Calculated properties

Crystal	Space group	Theory	Result
Gd2Si4CN6	P21/c	r2SCAN	mass per unit volume 5.64 g/cm^3; formation energy ΔEcp relative to the most competing phases -26 meV atom⁻¹; cohesive energy Ec 6.22 eV per atom
Ba2Ta2O7	Cmcm	r2SCAN	mass per unit volume 7.64 g/cm^3; formation energy ΔEcp relative to the most competing phases 14 meV atom⁻¹; cohesive energy Ec 6.92 eV per atom
Cu2Ga2Te3S	C2	r2SCAN+rVV10	mass per unit volume 5.76 g/cm^3; formation energy ΔEcp relative to the most competing phases 29 meV atom⁻¹; cohesive energy Ec 3.50 eV per atom
WC-type zirconium monotelluride	-	r2SCAN	mass per unit volume 7.49 g/cm^3; formation energy ΔEcp relative to the most competing phases -25 meV atom⁻¹; cohesive energy Ec 5.02 eV per atom; electronic density of states at the Fermi level N(EF) 0.12 per eV per atom